[DFT-r2SCAN] CrB-type YbSi (Cmcm): mean interband ε2 from 800 to 2500 nm = 23
[DFT-r2SCAN] PtAuAl2 (P4mm): states at the Fermi level = 0.26 per eV per atom
[r2SCAN+rVV10] orthorhombic GaNaRb2Sb2 (#72): gap slope with pressure = -3.2 meV/GPa, calculated gap slope with log volume = 0.06 eV, calculated least direct gap slope with log volume = -0.26 eV, hydrostatic bulk modulus = 20.3 GPa
[DFT-r2SCAN] Zr2TiNi2Pd2As4 (Pm): formation energy = -0.8 eV/atom